Compound & Case & Functional & Remark & Result \\
\hline
Ti$_{3}$AlC(001)/a-HfO$_{2}$/Ti$_{3}$AlC(001) stack & O atom (bonded to 4 Hf at 2.03 to 2.81 Å; 3.4 Å from the defect's centre; 4.5 Å into the amorphous HfO2 from the electrode's outer plane) at N on O's site (1.6 Å into the amorphous HfO2 from the electrode's outer plane) in a stack & LAK ΔSCF on r²SCAN geometries & atoms' shifts narrowly missed their lab check; one small model of the interface; the stack's own moments are left out & O 1s BE shift vs. the same atom without the defect -0.13 eV \\
orthorhombic-phase Hf$_{0.5}$Zr$_{0.5}$O$_{2}$ layer contacted on both sides by W(001), with oxygen added at 6.0 atoms nm⁻² & added O atom (bonded to 2 Zr at 2.04 to 2.06 Å and 1 W at 2.07 Å; 1.9 Å into the orthorhombic Hf0.5Zr0.5O2 from the electrode's outer plane that the polarization points towards) at interstitial O (1.9 Å into the orthorhombic Hf0.5Zr0.5O2 from the electrode's outer plane that the polarization points towards) in a stack & r²SCAN ΔSCF & atoms' shifts narrowly missed their lab check; one small model of the interface; the stack has a lower, rebuilt form; includes a wider rearrangement of the stack; the shift's zero is unsure by a few tenths of an eV & O 1s core-level binding-energy shift relative to the mean line 3 to 5.5 Å from the metal in the defect-free orthorhombic Hf$_{0.5}$Zr$_{0.5}$O$_{2}$ -0.56 eV \\